Compound, Space group, Case, Functional, Cell volume per atom [Å³/atom]
ordered CaIn1.5Ga0.5Te4, #6, -, optPBE-vdW, 35
TiAuAl, Immm, -, MACE-MPA-0 (machine-learned potential), 16
CGe4Sn, #119, under an applied pressure of 3 GPa, PBEsol+D3, 20
CdGaNi, #38, -, DFT-r2SCAN, 17